DFT results

bare Cu(111) vs. methylated amorphous SiO<sub>2</sub> standing in for SiOCH, σ(Si-CH<sub>3</sub>) = 2.8 nm⁻², σ(OH) = 1.4 nm⁻², initial uptake of bis(cyclopentadienyl)ruthenium after the inhibitor acetylacetone (enol) (100 Pa; a layer with a one-molecule gap in each cell wherever it stays), precursor partial pressure 10 Pa; transition-state theory on optB88-vdW//r2SCAN+rVV10 (no better than guessing on published processes) (remark: r2SCAN+rVV10 missed its lab check on sticking probabilities; first steps on ideal surfaces, not a film's selectivity; one patch of a glass that a learned potential made; the slab may have a lower form; this approach missed its lab check on selectivity; uptake on Cu(111) is rough; uptake on SiOCH may be too low); log10 of the relative uptake rate on Cu(111) versus SiOCH at 150 °C 11.2; log10 of the relative uptake rate on Cu(111) versus SiOCH at 250 °C 8.3; log10 of the relative uptake rate on Cu(111) versus SiOCH at 350 °C 6.5